Calculated properties

At the DFT-HSE06 level, Ge3Si2C (space group Cm, No. 8) (under 12 GPa pressure) shows an average DOS within approximately ±0.2 eV of the Fermi level of 0.043 states/eV per atom. At the DFT-r2SCAN level, SrMg2Ag2 (space group I4/mmm, No. 139) shows a mean atomic volume of 24.8 Å³/atom. According to MACE-MPA-0 (machine-learned potential), K5AuO2Se (space group P4/mmm) (remark: without LO-TO splitting) has a highest-frequency Γ mode without LO–TO splitting of 567 cm^-1. According to DFT (LDA), HfZrIr2Co2In2 (space group P-4m2, No. 115) (-0.8% (001) biaxial strain) has a mean atomic volume of 15.5 Å³/atom. According to DFT-HSE06, ZrAgZn (space group P-62m, No. 189) (under +3.6% shear between [0001] and [1-100]) has a calculated VBM–CBM gap of 0.00 eV. According to SG4, Pb2Cd2SnSe5 (space group P-1) (at 4 GPa) has a calculated lowest direct band-gap energy E_dir of 0.813 eV. According to PET-OMat-S (machine-learned potential), URuGa5 (space group P4/mmm, No. 123) (under +1.2% shear between [110] and [001]) (remark: not the ground state) has a ΔE vs. the undeformed cell of 0.639 meV per atom and a τ_shear of 0.936 GPa. According to DFT-PBEsol, Mg2Mn2S3Te (space group Cm, No. 8) (moments aligned in the same direction) has a maximum local spin moment of 4.329 μ_B. According to DFT-PBEsol, Ni3FeS4 (space group I-42m, No. 121) has a formation energy from the elements of -0.43 eV atom⁻¹. At the RPA@r2SCAN level, YNi3B2 (space group P6/mmm, No. 191) shows a formation energy from the elements of -0.42 eV atom⁻¹. At the rVV10 level, MnGeSe4 (space group C2/m, No. 12) (ferromagnetic (001) planes stacked antiferromagnetically) shows an average DOS within approximately ±0.4 eV of the Fermi level of 0.469 states/eV per atom, a maximum local spin moment of 2.745 μ_B and a ΔE vs. FM start of 38.13 meV per Mn atom. According to evGW@r2SCAN, La3Ag3Sb4 (space group I-43d, No. 220) (lattice parameters set to La3Au3Sb4 values) has a calculated lowest direct band-gap energy E_dir of 1.027 eV.